First-principles data

orthorhombic MgPb4S4Se(100) surface (Imm2), 4.1 Å film by revTPSS -> calculated Eg^dir 1.948 eV
cubic AuBa2Sb(110) surface (Fm-3m), 14.3 Å film by DFT-PBEsol -> ionization potential (IP) 3.12 eV
orthorhombic Mo2TaTi(001) surface (Cmcm), 6.7 Å film by hybrid DFT (HSE06) (remark: doubtful: it includes the strain energy of another functional's geometry) -> surface formation energy 2.60 J m⁻²
monoclinic RhRu5Ta6(110) surface (C2/m), 8.1 Å film by PET-OMAD-S (machine-learned potential) -> surface formation energy 3.05 J m⁻²
tetragonal AlCuPd2(100) surface (I4/mmm), 12.0 Å film by MS0 (remark: doubtful) -> average DOS within approximately ±0.2 eV of the Fermi level 0.315 states/eV per atom
orthorhombic AsHLi2Sr (Cmcm) by SCAN (remark: doubtful: it includes the strain energy of another functional's geometry) -> formation energy from the elements -0.89 eV/atom
MnCo2Al (Fm-3m), (110) surface, 8.0 Å film by DFT-PBEsol -> surface formation energy 2.73 J m⁻²
hexagonal PbS6Ta3 (P63/mcm) by r2SCAN+rVV10+SOC -> average DOS within approximately ±0.4 eV of the Fermi level 0.295 states/eV per atom